Simulation summary

## Ca4ZnGa2 in R-3m
r²SCAN results
3d orbital population per Zn atom (occupied states): 10
Zn 3d-band center vs. E$_F$ (occupied states): -7.14 eV
4s orbital population per Ga atom (occupied states): 1.6
Ga 4s-band center vs. E$_F$ (occupied states): -5.72 eV
4p orbital population per Ga atom (occupied states): 3.6
Ga 4p-band center vs. E$_F$ (occupied states): -0.97 eV

## Sr$_2$PtCu$_3$Ge$_4$ in P-4m2
r²SCAN results
4p orbital population per Ge atom (occupied states): 3.3
Ge 4p-band center vs. E$_F$ (occupied states): -3.03 eV

## Rb2CdSiS4 in Fddd
r2SCAN+rVV10 results
4p orbital population per Rb atom (occupied states): 6.0
mean energy of the filled rubidium 4p states measured from the valence band edge: -10.72 eV
4d orbital population per Cd atom (occupied states): 10
mean energy of the filled cadmium 4d states measured from the valence band edge: -7.86 eV
3p orbital population per Si atom (occupied states): 2.2
3p orbital population per S atom (occupied states): 4.9

## MgCoMn3O8 in C2/m
r2SCAN+U results
3d orbital population per Co atom (occupied states): 7.2
mean energy of the filled cobalt 3d states measured from the valence band edge: -2.76 eV
3d orbital population per Mn atom (occupied states): 4.8
mean energy of the filled manganese 3d states measured from the valence band edge: -4.57 eV
2p orbital population per O atom (occupied states): 5.0
mean energy of the filled oxygen 2p states measured from the valence band edge: -3.93 eV

## Fe$_2$GaSi in P4/mmm
r²SCAN results
3d orbital population per Fe atom (occupied states): 7.2
Fe 3d-band center vs. E$_F$ (occupied states): -1.54 eV
4s orbital population per Ga atom (occupied states): 1.0
Ga 4s-band center vs. E$_F$ (occupied states): -7.91 eV
4p orbital population per Ga atom (occupied states): 2.3
Ga 4p-band center vs. E$_F$ (occupied states): -4.64 eV

## BaF3 in R-3m
r²SCAN results
5p orbital population per Ba atom (occupied states): 5.9
mean energy of the filled barium 5p states measured from the valence band edge: -8.08 eV
2p orbital population per F atom (occupied states): 5.6
mean energy of the filled fluorine 2p states measured from the valence band edge: -1.04 eV

## CrVTe4 in C2/m
r2SCAN+rVV10 results
5p orbital population per Te atom (occupied states): 4.3
Te 5p-band center vs. E$_F$ (occupied states): -2.58 eV

## Mn$_8$O$_{13}$F$_3$ in P1
r2SCAN+U results
3d orbital population per Mn atom (occupied states): 4.8
Mn 3d-band center vs. E$_F$ (occupied states): -4.49 eV
2p orbital population per O atom (occupied states): 4.9
O 2p-band center vs. E$_F$ (occupied states): -3.68 eV
2p orbital population per F atom (occupied states): 5.6
F 2p-band center vs. E$_F$ (occupied states): -5.80 eV

## C$_{10}$H$_{12}$N$_2$O$_8$S$_2$ in P-1
r2SCAN+rVV10 results
2p orbital population per C atom (occupied states): 2.8
mean energy of the filled carbon 2p states measured from the valence band edge: -4.43 eV
1s orbital population per H atom (occupied states): 0.7
mean energy of the filled hydrogen 1s states measured from the valence band edge: -5.69 eV
2p orbital population per O atom (occupied states): 4.7
mean energy of the filled oxygen 2p states measured from the valence band edge: -2.78 eV

## C$_{26}$H$_{18}$N$_6$PtS$_4$ in P-1
r2SCAN+rVV10 results
5d orbital population per Pt atom (occupied states): 8.6
mean energy of the filled platinum 5d states measured from the valence band edge: -3.16 eV
2p orbital population per C atom (occupied states): 2.5
mean energy of the filled carbon 2p states measured from the valence band edge: -6.27 eV
2p orbital population per N atom (occupied states): 3.2
mean energy of the filled nitrogen 2p states measured from the valence band edge: -5.29 eV

## Mg2NiGe2 in C2/m
r²SCAN results
3d orbital population per Ni atom (occupied states): 9.0
Ni 3d-band center vs. E$_F$ (occupied states): -2.27 eV
4s orbital population per Ge atom (occupied states): 1.6
Ge 4s-band center vs. E$_F$ (occupied states): -9.03 eV
4p orbital population per Ge atom (occupied states): 3.6
Ge 4p-band center vs. E$_F$ (occupied states): -3.45 eV

## Nb$_3$CTe$_3$ in P2$_1$/m
r²SCAN results
5p orbital population per Te atom (occupied states): 4.2
Te 5p-band center vs. E$_F$ (occupied states): -3.31 eV

## ordered V$_3$Ga$_{0.5}$Al$_{0.5}$ in Amm2
r²SCAN results
3p orbital population per Al atom (occupied states): 2.6
Al 3p-band center vs. E$_F$ (occupied states): -2.63 eV

## Ba$_2$MgAg$_4$In$_3$ in P-4m2
r²SCAN results
5p orbital population per Ba atom (occupied states): 6.0
Ba 5p-band center vs. E$_F$ (occupied states): -13.87 eV
4d orbital population per Ag atom (occupied states): 9.8
Ag 4d-band center vs. E$_F$ (occupied states): -5.00 eV
5s orbital population per In atom (occupied states): 1.6
In 5s-band center vs. E$_F$ (occupied states): -5.40 eV

## Zr$_5$RuRh$_2$ in Pbam
r²SCAN results
4d orbital population per Zr atom (occupied states): 3.0
Zr 4d-band center vs. E$_F$ (occupied states): -2.24 eV
4d orbital population per Ru atom (occupied states): 7.4
Ru 4d-band center vs. E$_F$ (occupied states): -2.74 eV
4d orbital population per Rh atom (occupied states): 8.3
Rh 4d-band center vs. E$_F$ (occupied states): -3.12 eV

## KNa$_2$P$_3$O$_9$ in P-1
r²SCAN results
3p orbital population per K atom (occupied states): 6.0
mean energy of the filled potassium 3p states measured from the valence band edge: -10.79 eV
3p orbital population per P atom (occupied states): 1.2
mean energy of the filled phosphorus 3p states measured from the valence band edge: -5.25 eV
2p orbital population per O atom (occupied states): 5.0
mean energy of the filled oxygen 2p states measured from the valence band edge: -2.53 eV